Y3Si6N11 (P4bm, No. 100) | r2SCAN | ΔEf -1.53 eV/atom
W2Tc2O13 (C2, No. 5) | r2SCAN+U+rVV10 | ρ 5.17 g/cc | energy relative to competing phases 40 meV/atom
HfSn3F12 (P-1) | r2SCAN | ΔEf -3.01 eV/atom
K3NdV2O8 (P21/m, No. 11), neutral O-site vacancy (v_{O}), O-rich | r2SCAN | formation energy E_f 5.16 eV
4H-barium manganite, ion: Cu, by: interstitial, directions: 1 | r2SCAN (on a learned potential's structures, which DFT didn't relax again where its forces were small, with any size correction from that potential's own relaxations) (remark: here with no correction for the supercell's size) | Em (Cu_i, lowest-barrier path) 2.70 eV
Pt4Ge (Cmmm) | r2SCAN | bulk elastic modulus 221 GPa
K40BiCu7O16Se8 (Imm2, No. 44) | HSEsol | volume per atom 26.7 Å³/atom
KMo3Si6N12 (P-62m, No. 189) | r2SCAN+rVV10 | mean specific surface energy of the Wulff polyhedron 0.53 J/m2 | Wulff area fraction of the main facet family 83 % | degree of flatness of the equilibrium particle shape 9.77 | degree of elongation of the equilibrium particle shape 1 | Wulff shape sphericity Ψ 0.45